Computed values

Rb4LiCd3F12 [No. 229] was studied in r2SCAN, where its permittivity at 633 nm (ε1) equals 1.6 and its permittivity at 633 nm (ε2) equals 0.48.
Mg2PdAg [Fm-3m] was studied in r2SCAN, where its permittivity at 633 nm (ε1) equals -12 and its permittivity at 633 nm (ε2) equals 2.8.
Within r2SCAN, Sc6Rh5Ge [No. 71] is found to have a permittivity at 633 nm (ε1) of -4.2 and a permittivity at 633 nm (ε2) of 8.1.
LaNiRuB2 [I-4m2] was studied in r2SCAN, where its permittivity at 633 nm (ε1) equals 8.8 and its permittivity at 633 nm (ε2) equals 22.
Within r2SCAN, YScZn10 [No. 47] is found to have a permittivity at 633 nm (ε1) of 4.2 and a permittivity at 633 nm (ε2) of 21.
Within r2SCAN, Ti2Nb2In [No. 12] is found to have a permittivity at 633 nm (ε1) of 2.4 and a permittivity at 633 nm (ε2) of 26.
Within r2SCAN, MgHf2Zn6 [No. 191] is found to have a permittivity at 633 nm (ε1) of -2.5 and a permittivity at 633 nm (ε2) of 21.
Ni4Pt [No. 87] was studied in r2SCAN, where its permittivity at 633 nm (ε1) equals -16 and its permittivity at 633 nm (ε2) equals 24.
Ti3PtC2 [No. 194] was studied in r2SCAN, where its permittivity at 633 nm (ε1) equals 2.0 and its permittivity at 633 nm (ε2) equals 25.
Y4Sb2TeSe [No. 10] was studied in r2SCAN+rVV10, where its permittivity at 633 nm (ε1) equals 6.3 and its permittivity at 633 nm (ε2) equals 4.3.
Within r2SCAN, Zn3Ga2 [R-3m] is found to have a permittivity at 633 nm (ε1) of -55 and a permittivity at 633 nm (ε2) of 24.
La2IrPt3Sb4 [No. 115] was studied in r2SCAN, where its permittivity at 633 nm (ε1) equals 1.2 and its permittivity at 633 nm (ε2) equals 16.